Relaxed structures from a DFT study of the aqueous equilibrium [Ru(C2H3N3)2(H2O)4]³⁺ ⇌ [Ru(C2H3N3)2(OH)(H2O)3]²⁺ + H⁺; ligand, in any protonation state: 1,2,4-triazole

They can include metastable forms and fragments. Learned potentials proposed many of the starting structures.

A dissolved species (4 C, 13 H, 6 N, 4 O and 1 Ru atoms, charge +2, doublet), relaxed in B3LYP-D4 in a continuum of water:
28
pbc="F F F"
Ru -0.189 -0.57 0.902
C 2.958 -1.449 -1.521
N 2.343 -0.594 -2.385
C 1.224 -0.162 -1.773
N 1.168 -0.734 -0.583
N 2.258 -1.546 -0.419
H 3.893 -1.964 -1.734
H 0.504 0.534 -2.195
C -1.877 2.777 -0.718
N -2.749 1.894 -1.273
C -2.369 0.664 -0.863
N -1.309 0.805 -0.091
N -0.992 2.134 0.005
H -1.923 3.855 -0.864
H -2.854 -0.271 -1.127
O -1.503 -0.353 2.554
O -1.276 -1.994 0.203
O 0.992 -2.024 1.945
O 0.894 1.083 1.688
H 2.663 -0.328 -3.318
H -3.54 2.113 -1.88
H -1.14 -0.62 3.416
H -1.889 0.53 2.684
H -0.826 -2.849 0.304
H 1.33 -1.732 2.809
H 1.781 -2.172 1.376
H 0.563 1.894 1.242
H 1.863 1.079 1.615

A dissolved species (4 C, 13 H, 6 N, 4 O and 1 Ru atoms, charge +2, doublet), relaxed in B3LYP-D4 in a continuum of water:
28
pbc="F F F"
Ru -0.196 -0.612 0.828
C 3.119 -1.282 -1.428
N 2.563 -0.358 -2.262
C 1.398 0.019 -1.704
N 1.256 -0.653 -0.574
N 2.337 -1.474 -0.396
H 4.071 -1.775 -1.612
H 0.706 0.747 -2.119
C -2.002 2.708 -0.717
N -2.648 1.811 -1.509
C -2.187 0.588 -1.165
N -1.299 0.747 -0.203
N -1.177 2.079 0.085
H -2.161 3.784 -0.757
H -2.497 -0.354 -1.608
O -1.587 -0.511 2.418
O -1.171 -2.053 0.009
O 0.958 -2.067 1.905
O 0.804 1.062 1.693
H 2.952 -0.013 -3.142
H -3.347 2.015 -2.224
H -1.252 -0.785 3.289
H -2.038 0.34 2.554
H -0.854 -2.907 0.35
H 1.243 -1.789 2.791
H 1.778 -2.191 1.378
H 0.288 1.866 1.465
H 0.942 1.058 2.655

A dissolved species with 12 outer waters (4 C, 37 H, 6 N, 16 O and 1 Ru atoms, charge +2, doublet), relaxed in B3LYP-D4 in a continuum of water:
64
pbc="F F F"
Ru 0.736 -0.721 -0.175
C 3.472 -2.372 -2.706
N 2.848 -1.62 -3.654
C 1.859 -0.964 -3.022
N 1.883 -1.309 -1.744
N 2.902 -2.199 -1.539
H 4.323 -3.02 -2.908
H 1.164 -0.273 -3.49
C -0.525 2.655 -2.113
N -1.533 1.85 -2.529
C -1.295 0.636 -1.989
N -0.187 0.706 -1.28
N 0.31 1.98 -1.354
H -0.438 3.709 -2.367
H -1.919 -0.242 -2.118
O -0.252 -0.061 1.526
O -0.705 -1.955 -0.601
O 1.745 -2.237 0.974
O 2.265 0.706 0.241
H 3.087 -1.562 -4.674
H -2.415 2.104 -3.018
H -0.48 -0.786 2.174
H -1.047 0.547 1.427
H -0.617 -2.781 -0.093
H 2.022 -1.971 1.895
H 2.54 -2.488 0.461
H 2.011 1.528 -0.224
H 2.294 0.936 1.213
O -0.294 -4.029 1.456
H 0.604 -3.665 1.3
H -0.181 -4.979 1.604
O 1.485 3.831 3.332
H 1.091 4.086 4.182
H 2.227 4.444 3.205
O 1.874 1.145 2.83
H 1.817 2.09 3.101
H 0.964 0.891 2.563
O -4.217 2.025 -3.147
H -4.668 2.881 -3.192
H -4.316 1.728 -2.209
O -0.661 -1.999 3.305
H 0.256 -1.91 3.64
H -0.639 -2.812 2.749
O 3.533 -1.533 -6.322
H 3.888 -0.678 -6.613
H 2.796 -1.712 -6.928
O -2.204 1.678 1.475
H -1.626 2.473 1.368
H -2.835 1.662 0.722
O 2.14 -1.496 3.507
H 2.225 -0.516 3.48
H 2.875 -1.822 4.048
O -3.205 -0.685 2.865
H -2.914 0.217 2.635
H -2.395 -1.125 3.188
O -3.288 -1.342 0.098
H -3.254 -1.214 1.072
H -2.351 -1.519 -0.17
O -4.14 1.162 -0.511
H -3.862 0.214 -0.378
H -4.996 1.236 -0.062
O -0.296 3.624 1.142
H 0.321 3.703 1.902
H 0.203 3.153 0.452
